Computed values

hybrid DFT (HSE06) gives a Zn–Cu defect pair (Zn_Si–Cuᵢ) in Si (charge +1, spin 1, about C3v symmetry, nucleus: Si with 3 Si at 2.35 Å, 1 Zn at 2.55 Å and 1 Cu at 2.58 Å, with the most spin, mean of 3 alike) (remark: the ground state is unsure; probably depends on the cell's size) a spin-up minus spin-down electron count in the atom's Voronoi cell of 0.207 electrons, a l = 0 projected spin population in the atom's PAW sphere of 0.008 electrons, a p-orbital spin population in the atom's PAW sphere of 0.087 electrons and an integrated d spin density inside the atomic PAW sphere of 0.002 electrons.